Task: estimate the r2SCAN with semicore states result for an O atom (bonded to 2 In, 1 Ga and 1 Zn at 1.98 to 2.26 Å) in a-InGaZnO (In:Ga:Zn = 3:1:2) (non-defective cell, melt-quench realization 6) (remark: such values missed their lab check; a learned potential made the glass; the sign means little, as η is near 1).
Answer: ¹⁷O QCC (C_Q) -1.03 MHz